First-principles data

tetragonal F<sub>2</sub>Mg, interstitial Cl atom by DFT-r2SCAN (remark: the guest may have taken a host atom's site) → nearest-neighbor Cl-F distance (charge state +3) 1.78 Å, nearest-neighbor Cl-F distance (charge state +2) 1.78 Å